## monoclinic IGZO (InGaZnO4) (No. 8)
DFT-LDA results
a-axis lattice constant: 5.690 Å
unit-cell edge length b: 3.286 Å
unit-cell parameter c: 8.723 Å
crystallographic density D_x: 6.550 g/cc
mean nearest-neighbour (NN) spacing: 1.965 Å
average nearest-neighbor distance around In (CN = 6): 2.173 Å
experiment: InGaZnO4 (R-3m): density 6.1 g/cm³ (single crystal, epitaxial film, X-ray reflectivity)

## monoclinic hafnia(001) surface (No. 14), slab thickness = 10.3 Å
HSE06@PBE results
EA: 2.8 eV
experiment: HfO2 (phase not stated): electron affinity 2.7 eV

## tetragonal GeSiO4 (No. 113)
DFT (PBE) results
volume per atom: 9 Å³ per atom

## ZrAgZnC2 (I-4m2), (100) surface, 8.1 Å film
r²SCAN+D3(BJ)-ATM results
remark: doubtful
WF: 4.2 eV

## orthorhombic Ga2Al3AsSb4 (No. 44)
DFT-LDA results
remark: doubtful
electron effective mass: 0.03 m₀

## monoclinic Bi2BrI5 (No. 8), sheet, thickness 1 layer
PBE+D3(BJ) results
enthalpy of formation: -0.8 eV/atom

## hexagonal TiSSe (No. 186), sheet, 2-layer
PBE+D3(BJ) results
mean density of states in a window of roughly ±0.2 eV centred on E_F: 0.257 states/eV per atom

## tetragonal Co2ZrSi2(100) surface (No. 139), slab thickness = 5.6 Å
DFT (PBEsol) results
surface formation energy: 2.9 J/m2

## monoclinic MnFeCoPd3Ni6 (No. 6)
PET-OMat-S (machine-learned potential) results
volume per atom: 12 Å³ per atom

## monoclinic Pb3Zr2TiO9 (No. 8)
SevenNet-0 (machine-learned potential) results
enthalpy of formation: -2.4 eV/atom

## orthorhombic HfSnO4(010) surface (No. 30), slab thickness = 9.8 Å
r2SCAN meta-GGA results
mean nearest-neighbour (NN) spacing: 2.001 Å
height difference between the highest and lowest nuclei in the film: 9.426 Å
min. internuclear distance: 1.921 Å

## CuPt-ordered InAlP2 (No. 160)
DFT (PBE) results
volume per atom: 23 Å³ per atom